First-principles data

Si-terminated TiSi(210) slab with CH3 adsorbed (bulk axes b < c < a) | r2SCAN+rVV10//rev-vdW-DF2 (remark: the same calculation in rev-vdW-DF2 missed its lab check on binding energies) | free energy of adsorption with harmonic vibrational contributions at 200 °C and 10 Pa -0.64 eV | free energy of adsorption with harmonic vibrational contributions at 300 °C and 10 Pa -0.39 eV | free energy of adsorption with harmonic vibrational contributions at 400 °C and 10 Pa -0.14 eV
tantalum disilicide (TaSi2) (P6_222, No. 180), Ta interstitial | RPBE + defect scattering theory (remark: not checked against measurements; less reliable, as a host atom has left its site) | direction-averaged residual resistivity per atomic percent in the dilute limit 72.1 μΩ cm per at.%